With r²SCAN, we obtain for tetragonal ordered Cd0.25Zn0.75S (space group I-42m) (temperature: 300) a lattice thermal conductivity along c at 300 K by the Boltzmann equation in r2SCAN of 13.20 W/(m K) and a rise in the lattice thermal conductivity in r2SCAN at 300 K with one isotope of each element of 5.1 %.
With Boltzmann equation in r²SCAN, with B's mass set to 114.8, we obtain for tetragonal Cu2InBS4 (space group I-4) (temperature: 300, mass of: B, mass: 114.8) a share of the lattice thermal conductivity that is tunnelling between modes at 300 K by the Boltzmann equation in r2SCAN, with one element's mass changed of 3.66 %, a share of the heat-carrying phonons' scattering that is by four-phonon collisions at 300 K by the Boltzmann equation in r2SCAN, with one element's mass changed of 9.5 %, a free path beyond which half of the heat is carried at 300 K by the Boltzmann equation in r2SCAN, with one element's mass changed of 62.3 nm, a lattice thermal conductivity along a at 300 K by the Boltzmann equation in r2SCAN, with one element's mass changed of 4.17 W/(m K), a lattice thermal conductivity along b at 300 K by the Boltzmann equation in r2SCAN, with one element's mass changed of 4.17 W/(m K) and a lattice thermal conductivity along c at 300 K by the Boltzmann equation in r2SCAN, with one element's mass changed of 3.98 W/(m K).
Calculations on monoclinic Na3BP2 (space group P21/c) with HSE06 yield a lattice thermal conductivity along a at 300 K by the Boltzmann equation in HSE06 of 0.88 W/(m K), a lattice thermal conductivity along b at 300 K by the Boltzmann equation in HSE06 of 0.84 W/(m K), a lattice thermal conductivity along c at 300 K by the Boltzmann equation in HSE06 of 1.11 W/(m K), a free path beyond which half of the heat is carried at 300 K by the Boltzmann equation in HSE06 of 8.9 nm, a mean lattice thermal conductivity with one isotope of each element at 300 K by the Boltzmann equation in HSE06 of 0.95 W/(m K) and a share of the heat-carrying phonons' scattering that is by four-phonon collisions at 300 K by the Boltzmann equation in HSE06 of 21.5 %.
With r²SCAN, we obtain for the (103) surface of tetragonal SrNi2Sb2 (space group I4/mmm) (no spin) a work function of 3.85 eV.
Calculations on the (041) surface of Zr3Bi2Sb (space group Cmcm) with r²SCAN+rVV10 yield a surface energy of 1.17 J/m².
Calculations on trigonal Sc2Rh3In (space group P-3m1) with r²SCAN yield a density of 8.67 g/cm³, an energy above competing phases of 8 meV/atom, a cohesive energy of 5.43 eV/atom and a states at Fermi level of 0.188 per eV per atom.
Calculations on trigonal Sc2MoO6 (space group P321) with r²SCAN yield a net magnetic moment of 0.00 μB per atom.
With perturbation theory (r²SCAN), we obtain for rhombohedral SrSn3Te4 (space group R-3m) (temperature: 600, bands: hse06, carriers: holes, doping: 19) an electronic permittivity, as AMSET was given it of 19.5.